DFT results

| Formula | Symmetry | Functional | Result |
|---|---|---|---|
| tetragonal N3 Sc2 Ti1 | I4/mmm, tetragonal | r2SCAN+rVV10 | bulk modulus B 239 GPa |
| tetragonal C4 Mo1 Nb4 | I4/m, tetragonal | r²SCAN | average volume per atom 12.1 A^3/atom |
| TiSn2S4 | Pbam | HSE | calculated smallest direct band-gap energy E<sub>g</sub>,dir 0.77 eV; calculated fundamental gap including spin–orbit effects 0.71 eV |
| orthorhombic Al1 Cu1 Sc1 | Imma, orthorhombic | r²SCAN | net magnetic moment μ 0.00 μB per atom |